Simulation summary

DLPNO-CCSD(T)/CBS//B3LYP-D4 plus ωB97M-V/SMD solvation predicts that the formation of P(O)(OH)2(OP(O)(OH)2) and Si(OH)4 from H3PO4 and Si(OH)3(OP(O)(OH)2) in water (1 M undissociated species in pure water, implicit solvent only) (remark: checked against only a few measurements) has a Gibbs energy of reaction at 25 °C of 20.5 kJ/mol. ωB97M-V/C-PCM//B3LYP-D4 gives the aqueous reaction H2F2O2Si2 (SMILES F[Si]1(F)O[SiH2]O1) + H2O → SiF2(OH)(OSiH2OH) (1 M undissociated species in pure water, implicit solvent only) (remark: checked against only a few measurements) a Gibbs energy of reaction at 25 °C of -109.1 kJ/mol. DLPNO-CCSD(T)/CBS//B3LYP-D4 plus ωB97M-V/SMD solvation predicts that the reaction HBr + Al(OH)2(NHAl(OH)2(H2O))(H2O) → Al(OH)2(NH2)(H2O) + AlBr(OH)2(H2O) in water (1 M undissociated species in pure water, implicit solvent only) (remark: checked against only a few measurements) has a Gibbs energy of reaction at 25 °C of -75.1 kJ/mol. LC-ωPBE-D3(BJ)/SMD//B3LYP-D4 gives the solution-phase reaction H3PO4 + GeH2(GeH3)2 → P(O)(OH)2(OGeH(GeH3)2) + H2 (solvent: water) (1 M undissociated species in pure water, implicit solvent only) (remark: checked against only a few measurements) a Gibbs energy of reaction at 25 °C of -7.2 kJ/mol. LC-ωPBE-D3(BJ)/SMD//B3LYP-D4 gives the aqueous reaction with reactants H2O2 and SiH(SiH3)2(OSiH3) and products H2O and SiH(SiH3)(OSiH3)2 (1 M undissociated species in pure water, implicit solvent only) (remark: checked against only a few measurements) a Gibbs energy of reaction at 25 °C of -516.8 kJ/mol. ωB97M-V/SMD//B3LYP-D4 predicts that the reaction of B(OH)2(OB(OH)2) with HF in water to yield BF(OH)2 and B(OH)3 (1 M undissociated species in pure water, implicit solvent only) (remark: ωB97M-V favors borates' fluorination far too much, to judge by measurements; the continuum hydrates HF too weakly) has a Gibbs energy of reaction at 25 °C of -32.9 kJ/mol and an electronic energy of reaction of -25.6 kJ/mol. r2SCAN-D4/SMD//B3LYP-D4 gives the aqueous reaction with reactants H3PO4 and GeH3(OH) and products H2O and P(O)(OH)2(OGeH3) (1 M undissociated species in pure water, implicit solvent only) (remark: checked against only a few measurements) a Gibbs energy of reaction at 25 °C of -8.9 kJ/mol. PBE0-D3(BJ)/SMD//B3LYP-D4 predicts that the aqueous reaction with reactants H2O and SiH2(OH)(AsH2) and products SiH2(OH)2 and AsH3 (1 M undissociated species in pure water, implicit solvent only) (remark: checked against only a few measurements) has a Gibbs energy of reaction at 25 °C of -67.6 kJ/mol.